Simulation summary

## wet-etch step in which HF in water breaks the Ge-Si bond of the SiGe cluster model Ge(SiH3)(OH)2-SiH3, no explicit water beyond the model, etchant concentration 1 mol·L⁻¹, direct mechanism, no adduct formed
PBE0-D3(BJ)/SMD//B3LYP-D4 results
remark: this method missed its lab check; the change with temperature is unreliable; ωB97M-V's barriers for Ge and SiGe are far above those from measured etch rates
log10 of the per-bond transition state theory rate in s⁻¹ at 80 °C in 1 M etchant: -13.4

## Mn2 supported on H-capped Si(111), with a single H atom per top-layer Si atom, lowest-energy configuration found, surface reaction allowed
r2SCAN+rVV10 results
remark: this method missed its lab check; it reacts with the surface, and a lower structure may well be missing; its magnetic state differs between methods
Eb/n relative to isolated gas-phase atoms (positive = bound): 1.71 eV

## N adsorbate on a stepped Rh(211) slab, lowest-energy site at a coverage of 1.4 N/nm²
r2SCAN+rVV10 on rescaled rev-vdW-DF2 geometries results
remark: the same calculation in rev-vdW-DF2 missed its lab check on pure metals; the slab may have a lower magnetic state
energy of adsorption per nitrogen atom from NH3 gas with 3/2 H2 gas given off (negative for an exothermic process): 0.13 eV

## GaP (F-43m) with Mg on 6.25% of the Ga sites (1.5×10²¹ cm⁻³), periodic array of neutral dopants, at the undoped r2SCAN lattice, no spin-orbit coupling
LAK on r2SCAN geometries results
remark: not checked against measurements
scattering potential of the dopant for valence band holes (product of cell volume and r.m.s. matrix element, wave vector change 0.81 Å⁻¹, 0.29 eV from the band edge): 55 eV Å³

## a-Ga-Zn-O (cation ratio Ga:Zn = 1:1), Ga atom (bonded to 4 O; 3.45 Å from the defect) at an O vacancy (charge +2; the missing O was bonded to 1 Ga and 2 Zn; nearest metals Zn at 2.5 Å, Zn at 2.5 Å, Ga at 2.8 Å, Ga at 3.1 Å and Ga at 3.4 Å)
HSE06 on r2SCAN geometries results
remark: such values missed their lab check; a learned potential made the glass; includes a lasting rearrangement of the glass
quadrupole interaction constant C_Q of the ⁷¹Ga nucleus: 17.9 MHz

## amorphous ZrO2 on amorphous SiO2, O atom (bonded to 3 Zr at 2.03 to 2.22 Å; 1.6 Å from the defect's centre; 1.9 Å into the amorphous ZrO2 from the interface) at an O vacancy (charge +2; 2.8 Å into the amorphous ZrO2 from the interface) in a stack
r2SCAN ΔSCF on HSE06 geometries results
remark: atoms' shifts narrowly missed their lab check; one small model of the interface; includes a wider rearrangement of the stack; atoms move off their sites
O 1s binding energy shift relative to the average inside the defect-free amorphous ZrO2: 0.50 eV

## a single Mo adatom on bare GaAs(110)
HSE06//r2SCAN+rVV10 results
remark: the same calculation in r2SCAN+rVV10 missed its lab check on barriers; the adatom is metastable, as it's lower once it enters or rearranges the surface; it may sink or react before it hops; it lies within the top layers, so is no ordinary adatom; the saddle lies beneath the surface; assumes that the spin changes freely along the path; functionals disagree on its spin
adatom migration barrier for hopping in the second most favorable direction: 1.366 eV

## surface reaction SiBrI_ads → SiI_ads + Br_ads on C54-type TiSi2(131) terminated by both Si and Ti atoms (axis convention a < b < c)
harmonic transition-state theory on r2SCAN+rVV10//rev-vdW-DF2 results
remark: the same calculation in rev-vdW-DF2 missed its lab check on barriers; a bond is so stretched that an adsorbate may be little more than its pieces; further bonds break past the saddle
log10 of the rate constant of the forward reaction in s⁻¹ at 200 °C: 12.2
log10 of the rate constant of the forward reaction in s⁻¹ at 300 °C: 12.2
log10 of the rate constant of the forward reaction in s⁻¹ at 400 °C: 12.2

## thermal ALD cycle Pt(CH2CHCH2)2 / purge / (CH3)2NNH2 / purge for Pt on Pt(111), doses: 10 Pa for 2 s then 100 Pa for 10 s, with 5 s purges
a mean-field microkinetic model on r2SCAN+rVV10//rev-vdW-DF2 (worse than guessing on published processes) results
remark: this model missed its lab check; the precursor already loosens a ligand as it lands; the model has no sink for the precursor's carbon, so any that stays limits growth; self-limited growth, with solid C favoured; growth that counts as self-limited may still rise with the dose
net Pt GPC at 400 °C: 8.2 atoms/nm²

## hexagonal La2O3 (P-3m1), Sr on La's site next to Y on La's site, charge 0, spin 1/2, about C1 symmetry, nucleus: La with 7 O at 2.37 to 2.76 Å, 4.42 Å from the atom with the most spin
PBEsol on HSE06 geometries results
remark: a lower, rearranged state exists
spin-up minus spin-down electron count in the atom's Voronoi cell: 0.003 electrons

## luzonite Ga0.75Al0.25As, zinc interstitial defect (Zn_i), ordered alloy
DD-RSH-CAM results
remark: a further charge may be stable; a lower state may be missing; this method missed its lab check
max. stable charge state q: 2 e

## 4H-carborundum, chlorine interstitial defect (Cl_i), 4H phase at 300 K, 1 × 10^20 cm^-3 of defects with charge +1, in the relaxation time approximation, ignoring scattering by free carriers
r2SCAN + T-matrix and Boltzmann transport results
remark: this method missed its lab check on dopants that give free carriers; the defect's scattering is probably a little low
cut-off frequency below which phonon modes account for 50% of the lattice heat conduction: 2.6 THz
Λph at 50% cumulative κph: 1500 nm

## a-SiO2 with 4.1 surface OH sites per nm², band of the O-C stretch of CH3 bonded to O (mixed with the bend of OH bonded to Si; the highest in wavenumber of 3 such; one mode per cell) at the reacting site before the step O-H* + O-Hf(OMe)3* → (O)2Hf(OMe)2* + MeOH (earlier: Hf(OMe)4 monomer binds at O-H and loses OMe as MeOH), simulation cell of 1.5 nm²
rev-vdW-DF2 results
remark: not checked against measurements; one small patch, and a learned potential made the glass
IR band intensity per simulation cell (electric field along the surface normal): 27 km/mol

## Pt2Si (I4/mmm), free-standing 1.22 nm thick (112) film, 6 atomic layers
RPBE on rescaled r2SCAN geometries results
Fermi-level DOS per atom: 0.284 states/(eV atom)

## zircon-type hafnium(IV) silicate, boron–titanium complex (B_Si–Ti_Hf), charge -1, C2v symmetry, local vibrational mode: the 4th highest of 4, mostly of atoms other than the defect's B, in a phonon gap
DFT-r2SCAN results
remark: its lab check passed, but had no case like this
vibrational frequency in the harmonic approximation: 760 cm⁻¹
harmonic vibrational frequency with the defect's ¹¹B replaced by ¹⁰B: 761 cm⁻¹

## rock-salt magnesium monoxide, phosphorus-for-magnesium substitution (P_Mg), net charge +3 e
PBEsol (partly with r2SCAN force constants) + T-matrix results
remark: not checked against measurements; the defect's scattering is probably a little low; a charged defect's resonance can depend on the cell's size
lowest phonon resonance frequency (sharp or broad resonance) in the scattering phase shifts: 10 THz